{"formula": "the gas-phase ligand exchange BBr2CH2CH3 + Zn(C2H5)2 → BBr(CH2CH3)2 + Zn(C2H5)Br", "xc": "ωB97M-V//ωB97X-D3(BJ)", "Eckart tunneling factor at the highest transition state (100 °C)": 1, "Eckart tunneling factor at the highest transition state (200 °C)": 1, "Eckart tunneling factor at the highest transition state (300 °C)": 1, "Eckart tunneling factor at the highest transition state (400 °C)": 1}
{"formula": "amorphous Ga-Zn-O with Ga:Zn = 5:1", "case": "O atom (bonded to 3 Ga; 2.26 Å from the defect) at an O vacancy (charge +2; the missing O was bonded to 3 Ga; nearest metals Ga at 1.8 Å, Ga at 2.0 Å, Ga at 2.4 Å, Ga at 3.2 Å and Ga at 3.2 Å)", "xc": "r2SCAN meta-GGA", "remark": "such values missed their lab check; a learned potential made the glass", "quadrupole coupling C_Q of ¹⁷O [MHz]": 5.14, "field-gradient asymmetry η": 0.55}
{"formula": "zirconium nitride", "sg": "Fm-3m", "case": "substitutional beryllium impurity at the nitrogen site", "xc": "r2SCAN meta-GGA", "Bader charge of Be [e]": -1.28, "magnetic moment of Be [μB]": 0, "relaxation volume [Å³]": 7.3, "shortest Be-Zr distance [Å]": 2.34}
{"formula": "F-bearing amorphous Al2O3, rearranged", "case": "one impact of a neutral 15 eV Ar atom, perpendicular incidence, impact site 0.1 Å from the centre of the largest hollow among the top atoms, path missing Al (1.4 Å below the top) by 0.39 Å and O (0.9 Å below the top) by 1.55 Å, slab temperature 0 K, depth origin at the host's highest atom, increasing downward", "xc": "r2SCAN molecular dynamics", "remark": "one trajectory, not a mean; a learned potential made the glass", "kinetic energy of the projectile (at 1.3 fs) [eV]": 15.03, "kinetic energy of the projectile (at 8.9 fs) [eV]": 15.01, "kinetic energy of the projectile (at 16.6 fs) [eV]": 14.59, "kinetic energy of the projectile (at 24.5 fs) [eV]": 11.69, "kinetic energy of the projectile (at 32.4 fs) [eV]": 2.79, "kinetic energy of the projectile (at 44.8 fs) [eV]": 0.60}
{"formula": "layered hexagonal (held flat) GaN with Zn on 6.25% of the cation sites and W on 2.08% of the cation sites", "case": "stress-free, one quasi-random Ga44Zn3WN48 cell", "xc": "DFT (PBEsol)", "remark": "the same calculation in HSE06 missed its lab check", "calculated band gap (counting any defect levels) [eV]": 1.3}
{"formula": "zb-AlN:In,Y with In on 12.5% and Y on 12.5% of cation sites", "case": "cell and ions relaxed to zero stress, single Al36In6Y6N48 SQS cell", "xc": "HSE06 on r2SCAN+rVV10 geometries", "remark": "not checked against measurements", "energy relative to the wurtzite phase [meV per formula unit]": 62.3}
{"formula": "ferroelectric orthorhombic hafnium oxide", "case": "substitutional silicon impurity at the hafnium site paired with an oxygen vacancy defect, C1-symmetric defect at the 3-fold O site, q = +2", "xc": "RPBE at r2SCAN's lattice", "remark": "the structure may be metastable in r2SCAN", "mean distance from Si to 4 O neighbours (for the defect's Si) [Å]": 1.698}
{"formula": "α-cristobalite SiO2(101) with 4.9 NH2 per nm²", "case": "etch step (*O)SiF3 + H2O(g) → *OH + SiF3(OH)(g) (H2O breaking the last Si-O back bond; once the site has reacted with 2 HF), 1.63 nm² cell", "xc": "HSE06-D3(BJ)//r2SCAN+rVV10 with a ωB97M-V cluster correction", "remark": "not checked against measurements; the surface is metastable, as it has a lower form", "adsorption energy before reaction (negative if bound) [eV]": -0.55, "reaction energy (from the separated reactants to the separated products) [eV]": 0.56, "reaction energy (from the separated reactants to the adsorbed products, before desorption) [eV]": -0.27}
{"formula": "pristine (111) facet of Pt", "case": "ordered monolayer of the carboxylic acid C5H10O2 (R-COOH → RCOO* + ½ H2, R = butyl), 2-molecule cell, 4.28 molecules/nm²", "xc": "r2SCAN+rVV10 on rev-vdW-DF2 geometries", "remark": "this kind of calculation missed its lab check; such changes were mostly too negative", "change in work function on coating [eV]": -1.92}
{"formula": "monoclinic zirconia", "case": "substitutional strontium impurity at the zirconium site paired with an oxygen vacancy defect, charge -1, spin 1/2, on the O site with 3 Zr at a mean 2.09 Å, about C1 symmetry, nucleus: Zr with 7 O at 2.04 to 2.29 Å, 3.53 Å from the atom with the most spin", "xc": "r2SCAN on HSE06 geometries", "remark": "not checked against measurements", "quadrupole coupling eQVzz/h of ⁹¹Zr [MHz]": -22.4}
{"formula": "bixbyite indium oxide", "sg": "Ia-3", "case": "substitutional nitrogen impurity at the oxygen site paired with a substitutional tungsten impurity at the indium site, charge +2, C1 symmetry, local vibrational mode: the 4th highest of 6, in a phonon gap", "xc": "r2SCAN meta-GGA", "share of the mode's kinetic energy (on the defect's N)": 0.15, "share of the mode's kinetic energy (on an O 2.65 Å from the defect's N)": 0.15, "share of the mode's kinetic energy (on an O 2.73 Å from the defect's N)": 0.08, "share of the mode's kinetic energy (on a nearby O)": 0.07, "share of the mode's kinetic energy (on a W 1.80 Å from the defect's N)": 0.07, "share of the mode's kinetic energy (on an O 2.87 Å from the defect's N)": 0.04}
{"formula": "gaseous AlH(NiPr2)", "case": "name: (diisopropylamido)hydridoaluminium", "xc": "binary-encounter-Bethe (BEB) theory on G0W0 levels//ωB97X-D3(BJ)", "remark": "this method missed its lab check", "peak total electron-impact ionization cross section [Å²]": 24.1}
{"formula": "SiH4* → SiH3* + H* step on Ni/Si-terminated NiSi(111) carrying 1.3 preadsorbed N,N'-diisopropylacetamidinate (iPr-amd) ligands per nm²", "case": "1.54 nm² cell, iPr-amd: N,N'-diisopropylacetamidinate", "xc": "r2SCAN+rVV10//rev-vdW-DF2", "remark": "the same calculation in rev-vdW-DF2 missed its lab check on clean surfaces' barriers; no saddle was found on the path; the top lies below the separated reactants or products", "energy of the proposed path's top above the separately adsorbed products [eV]": 1.06}
{"formula": "Si dangling bond (backed by three N) with the Si replaced by P, near the interface of Si3N4 on the polar faces of Al0.25Ga0.75N", "case": "depth 5.1 Å in a-Si3N4 from interface 2 with the N face (000-1) of Al0.25Ga0.75N", "xc": "r2SCAN meta-GGA", "remark": "one site in one model; one charge is only metastable; the glass itself may hold the carrier; the same calculation in HSE06 missed its lab check", "transition level above valence band of Al0.25Ga0.75N (-1/-2) [eV]": 3.21}
{"formula": "polar Pca2₁ phase of Hf0.5Zr0.5O2 with 3.12 cat.% Be and compensating vacancies on 1.56% of O sites", "case": "+2% biaxial strain relative to the polar phase's (001) plane, lowest-energy orientation for this phase, one Zr16Hf15BeO63 SQS cell", "xc": "r2SCAN+rVV10", "remark": "not checked against measurements", "energy relative to the polar Pca21 film [meV per formula unit]": -16.0}
{"formula": "the aqueous equilibrium [Y(H2O)8]³⁺ + Br⁻ ⇌ [YBr(H2O)7]²⁺ + H2O", "xc": "LC-ωPBE-D3(BJ)/SMD//B3LYP-D4 with no outer waters", "remark": "the same calculation in ωB97M-V/SMD missed its lab check; the method's mean absolute error on like measurements is 10.4 log units", "log10 of the binding constant at 25 °C": 3.0}